Calculated properties

Crystal & Symmetry & Case & Theory & Remark & Result \\
\hline
BaCaGa & P4/nmm & neutral Ca-on-Ba antisite, 24-atom cell & r²SCAN & - & maximum displacement of a host atom from its unrelaxed position 0.154 Å \\
rhombohedral AgCrTe$_{2}$ & R-3m & - & PBEsol+DMFT & - & largest screened d-shell local moment in the paramagnetic phase 3.398 μ_B; largest instantaneous d-electron local moment 3.602 μ_B \\
TiPdTe4 & P-3m1 & Pb substituting for Ti, 1 in 4 & HSE06 & - & D(E) averaged from about 0.4 eV below to about 0.4 eV above E$_{F}$ 0.301 states/eV per atom \\
Sc5Ag4Al & P4/mmm & (110) surface, 9.6 Å film & HSE06 & - & vacuum work function 3.71 eV \\
trigonal CoAu$_{3}$Al$_{6}$ & P3m1 & $\mathrm{Cd_{Au}}$ (next to 7 Al), substituted fraction x = 1/12 & PET-OMat-S (machine-learned potential) & - & substitutional energy 1.89 eV \\
Ag2IrF6 & P-31m & Co substituting for Ag, 1 in 6 & r²SCAN & - & substitutional energy -1.56 eV \\
YIn$_{6}$ & - & slab model of the (100) surface, thickness of about 10 Å, with substitution of the outermost In by Zn & GGA-PBEsol & - & vacuum work function 3.95 eV \\
tetragonal Cd$_{3}$SnTe$_{4}$ & I-42m & $\mathrm{Cd_{Sn}}^{×}$, 32-atom cell, μ$_{i}$ = μ$_{i}$(pure element) & WC & doubtful: it includes the strain energy of another functional's geometry & formation energy E$_{f}$ -0.82 eV \\